According to RPBE on rescaled r2SCAN geometries, N trapped at a vacancy of Al in AuAl2 (Fm-3m) (remark: not checked against measurements) has a common logarithm of the vacancy content per matrix atom that puts half of the N in N–vacancy complexes at 100 °C of -16.9, a common logarithm of the vacancy content per matrix atom that puts half of the N in N–vacancy complexes at 400 °C of -9.2 and a common logarithm of the vacancy content per matrix atom that puts half of the N in N–vacancy complexes at 800 °C of -5.6.